DFT results

Compound; Case; Method; Shortest adsorbate–surface Sn–W distance [angstrom]
SnCl4 adsorbed on bare W(110); coverage 0.88 per nm², reacted: split into Sn (on W) and 4 × Cl (on W), 4 Sn-Cl bonds opened; rev-vdW-DF2; 2.75